Computed values

clean TiN(100), surface Ti atom (bonded to 5 N, and to Cl of the adsorbate; level with the adsorbate-free surface's top heavy atom; one of 2 alike) beside the adsorbed product of the step MoO2Cl2 → MoO2Cl* + Cl*, adsorption density 0.86 nm⁻² by PBEsol ΔSCF on r²SCAN+rVV10 geometries (remark: its lab check passed, but had no case like this; its calibration, in a metal, may not carry over; the product may have lower forms) -> binding energy E_b of the titanium 2p3/2 level with respect to the Fermi energy after calibration to one experimental line 455.00 eV
β-phase Ga2O3(010) surface after hydroxylation, with areal densities of 5.8 nm⁻² for terminal OH and 5.8 nm⁻² for bridging OH, reaction O-H* + AlMe2(OiPr) → O-AlMe(OiPr)* + CH4 (first ligand exchange), lateral cell area of 1.37 nm² by HSE06-D3(BJ)//r²SCAN+rVV10 (remark: not checked against measurements) -> precursor-state adsorption energy before reaction (negative = bound) -2.16 eV, overall reaction energy, from separated reactants to separated products -3.61 eV, reaction energy from separated reactants to separated products, best site found -3.80 eV, reaction energy from separated reactants to adsorbed products, before desorption -3.73 eV, E_des (product) 0.12 eV
Na adatom on a free-standing 1H-MoS2 monolayer with a single top-side S vacancy, biaxially stretched by 2%, adsorbed state reached from the upper face, periodic substrate layer of 80 atoms by r²SCAN+rVV10 -> HOMO level, with the atom-side vacuum level as zero -5.07 eV, LUMO level, with the atom-side vacuum level as zero -4.48 eV
Ru(0001)-(2×2) with 0.25 ML of O in hcp sites, surface Ru atom (bonded to 9 Ru, and to I of the adsorbate; 1.2 Å below the adsorbate-free surface's top heavy atom) beside intact adsorbed SiH2I2, adsorption density 0.99 nm⁻² by RPBE ΔSCF on r²SCAN+rVV10 geometries (remark: its lab check passed, but had no case like this; at best metastable, as a reacted form is lower) -> binding energy E_b of the ruthenium 3d5/2 level with respect to the Fermi energy after calibration to one experimental line 279.63 eV, Ru 3d5/2 core-level shift with respect to the substrate line -0.37 eV
sapphire (Al2O3), Rh at an interstitial site, spin state with total moment 1 μB for defect charge 0 and 0 μB for defect charge -1 by r2SCAN (remark: such values missed their lab check) -> Franck–Condon relaxation energy in charge state 0 after a vertical transition from charge state -1 1.93 eV, Franck–Condon relaxation energy in charge state -1 after a vertical transition from charge state 0 1.87 eV
SiH2Cl2 on a (2×1)-O overlayer at threefold hollows on W(110), θ_O = 1/2 ML, coverage 0.88 per nm², reacted: split into SiH2Cl (on W) and Cl (on W), 1 Si-Cl bond opened by r²SCAN+rVV10 (remark: not checked against measurements; other products may be lower) -> E_ads for reactive adsorption from the gas phase (negative if exothermic) -1.72 eV
CaF2-type NiSi2, S at the Ni position by r2SCAN (remark: not checked against measurements) -> diagonal component of the isotropic elastic dipole tensor, P_11 = P_22 = P_33 (positive for lattice expansion) 12.8 eV
gas-phase reaction SnH3(SiH3) → SnH2(SiH3) + H by a collision-limit estimate on r²SCAN-D4//PBE0-D3(BJ) (remark: not checked against measurements) -> upper-limit estimate of log10(k_∞ / s⁻¹) at T = 200 °C -15.8, upper-limit estimate of log10(k_∞ / s⁻¹) at T = 300 °C -10.0, upper-limit estimate of log10(k_∞ / s⁻¹) at T = 400 °C -6.0
gas-phase reaction SiCl(CH3)3 + SiH(OSiH3)3 → Si(CH3)3(Si(OSiH3)3) + HCl, second reactant: a molecular model of a hydride; surface modeled: silica by transition-state theory with Eckart tunneling on ωB97M-V//ωB97X-D3(BJ) (remark: not checked against measurements) -> high-pressure-limit log₁₀(reaction efficiency per collision) at 100 °C -37.7, high-pressure-limit log₁₀(reaction efficiency per collision) at 200 °C -30.8, high-pressure-limit log₁₀(reaction efficiency per collision) at 300 °C -26.3, high-pressure-limit log₁₀(reaction efficiency per collision) at 400 °C -23.1
In-Ga-Zn oxide (amorphous, 10:1:1 metal atomic ratio), In atom (bonded to 4 O and 2 H; to 5 O without the defect; 1.88 Å from the defect) at an O vacancy holding two H (charge 0; as two H on metals; the missing O was bonded to 4 In; nearest metals In at 2.1 Å, In at 2.2 Å, In at 2.3 Å, In at 2.3 Å and In at 3.4 Å) by r2SCAN (remark: not checked against measurements; a learned potential made the glass; with the core hole its sign may differ) -> initial-state In 1s binding energy relative to the average for indium in the defect-free film 0.08 eV, ΔE_B(In 1s, initial state) with respect to the same site in the defect-free cell 0.12 eV
amorphous InGaZnO4 with 6.9 OH per nm², reaction O-GaMe2* + H2O → O-GaMe(OH)* + CH4 (co-reactant's ligand exchange; following O-H* + GaMe3 → O-GaMe2* + CH4; the grafted Ga is bonded to two O of the surface), 1.16 nm² cell by transition-state theory on HSE06-D3(BJ)//r²SCAN+rVV10 (remark: r2SCAN+rVV10 missed its lab check on barriers; a lower path may exist; one patch of a glass that a learned potential made; other bonds change too; the barrier may be largely the molecule's release from another site) -> log10 k_ads→TS (k in s⁻¹) at 400 °C 2.2
baddeleyite-type HfO2, Co at the Hf position, charge-state-specific ground-state geometry by HSE06 (remark: the supercell may bias an open shell's anisotropy; not checked against measurements) -> lowest principal value of the force dipole tensor at defect charge q = -2, Fermi level at the top of the valence band (positive when it dilates the crystal) -1.4 eV, median eigenvalue of P_ij for q = -2 and E_F = E_v (positive = lattice expansion) -0.9 eV, largest principal elastic dipole component, q = -2, Fermi level referenced to and set at the VBM (positive sign for lattice dilation) 8.0 eV
CHNH* → CH* + NH* on Pt(111) by rev-vdW-DF2 (remark: this method missed its lab check) -> intrinsic activation energy of the surface step, from the adsorbed reactant 1.71 eV
vapor-phase conversion of RhCl(CO) into RhH(SiHCl2)Cl(CO) via SiH2Cl2 oxidative addition by ωB97M-V//ωB97X-D3(BJ) (remark: this method missed its lab check on transition metals' reaction enthalpies) -> enthalpy change of the reaction at 298 K -170.7 kJ mol⁻¹, Gibbs free energy change for the reaction at 100 °C and 1 bar -110.5 kJ mol⁻¹, Gibbs free energy change for the reaction at 200 °C and 1 bar -94.0 kJ mol⁻¹, Gibbs free energy change for the reaction at 300 °C and 1 bar -77.6 kJ mol⁻¹, Gibbs free energy change for the reaction at 400 °C and 1 bar -61.2 kJ mol⁻¹
α-cristobalite SiO2(101) hydroxylated with 4.9 single silanols per nm², with Cl in place of 4.9 OH per nm², reaction OH(surface) + 1/2 Cl2(g) → Cl(surface) + 1/2 O2(g) + 1/2 H2(g), A = 1.63 nm² per surface cell by RPBE//r²SCAN+rVV10 (remark: not checked against measurements) -> average ΔE of reaction over the coverage range from zero to the present coverage 1.61 eV
ordered Hf0.5Zr0.5O2 (space group Pc, No. 7), pair made of Ta at the Hf position and H at an interstitial site, polar orthorhombic phase, Hf and Zr in alternate (001) planes, charge 0, C1 symmetry, local vibrational mode: the 3rd highest of 3 by HSE06 at r²SCAN's lattice -> harmonic vibrational frequency 1199 cm⁻¹
amorphous-phase AlN, reaction Al-N + NH3 → Al-NH2 + H-N of one molecule with one Al-N bond, reaction at one typical 1.9 Å bond, where the attacked Al has 4 N ligands and the departing N binds 4 Al at 112°, 116° and 121° to that bond by r²SCAN+rVV10 (remark: barely checked against measurements; a learned potential made the glass; other bonds change too; probably about 0.2 eV too low, to judge by coupled cluster on molecules; the search is unsure in glasses with a metal; the attacked bond doesn't fully break) -> TS energy (relative to the isolated molecule and bare glass) 4.16 eV
4H-SiC (space group P63mc), Cl on C's site next to interstitial H, 4H polytype, charge -1, spin 1/2, on the hexagonal site of C, about C1 symmetry, nucleus: Si with 4 C at 1.89 to 1.91 Å and 1 Si at 2.64 Å, 2.64 Å from the atom with the most spin by r²SCAN on HSE06 geometries -> site spin magnetisation (Voronoi-cell integration) 0.059 electrons
an O vacancy in a stack of monoclinic HfO2(001) between TaN(001) electrodes, 8.9 Å from the electrode's outer plane at interface 2, in the monoclinic HfO2, at a site bonded to 3 Hf, 7.5×10¹³ per cm² by r2SCAN (remark: one site in one model) -> defect charge state in electronic equilibrium with the electrode 0.00 e, shortest distance across the vacancy, Hf-Hf 3.30 angstrom
BHN(C(CH3)(NCH3))(CH3) surface species on cobalt (0001) by rev-vdW-DF2 -> longest N–C bond in the adsorbed species 1.48 angstrom, r(C–C) within the adsorbate 1.52 angstrom
rutile GeO2 (space group P42/mnm), interstitial Mg by r²SCAN with HSE06 band edges + a hydrogenic model with r²SCAN's band mass (remark: a lower state may be missing; the host's gap may be too narrow) -> double donor level (+/2+) above E_v 3.67 eV, double donor level (+/2+) below E_c 0.09 eV, donor level (0/+) above E_v 3.73 eV, donor level (0/+) below E_c 0.02 eV
isolated V⁰–Pb⁰ atom pair, lowest-lying state found, measured from the free-atom dissociation limit by scalar-relativistic PBE0 (remark: not checked against measurements; lacks spin-orbit coupling, which matters here) -> pair interaction energy at an interatomic distance of 1 Å 189.8 eV, pair interaction energy at an interatomic distance of 1.1 Å 126.9 eV, pair interaction energy at an interatomic distance of 1.2 Å 85.53 eV, pair interaction energy at an interatomic distance of 1.3 Å 57.04 eV, pair interaction energy at an interatomic distance of 1.4 Å 37.81 eV, pair interaction energy at an interatomic distance of 1.5 Å 25.01 eV
amorphous Si3N4 film surface with NH2 and NH site densities of 4.3 and 4.3 nm⁻², respectively, reaction N-H* + PH2(tBu) → N-PH(tBu)* + H2 (PH2(tBu) = (tert-butyl)phosphine), A = 1.16 nm², P = 10 Pa by transition-state theory on rev-vdW-DF2//r²SCAN+rVV10 (remark: this method missed its lab check on sticking probabilities; its edge-sharing tetrahedra may be unusually reactive; one patch of a glass that a learned potential made; the slab has a lower form; with estimated vibrations) -> Arrhenius parameter E_a for the rate constant from the adsorbed state at 250 °C 2.05 eV, base-10 logarithm of the unimolecular rate constant from the adsorbed state in s⁻¹ at 250 °C -8.9, log10 of the reverse rate constant in s⁻¹ at 250 °C -4.6, base-10 logarithm of the reactive sticking coefficient, 250 °C -21.7
gas-phase dissociation Ru(allyl)(CO)2⁺ → Ru(CO)2⁺ + allyl by ωB97M-V//ωB97X-D3(BJ) (remark: not checked against measurements) -> dissociation energy D_0 3.21 eV